Calculated properties

When interstitial Be in MgTa2N4 (Cmcm) is calculated with a hydrogen-like model (on r2SCAN's band mass) (remark: a hydrogen-like estimate), the donor level below the CBM is 0.00 eV and the ionization energy of the deepest defect level, measured from the nearer band edge is 0.00 eV.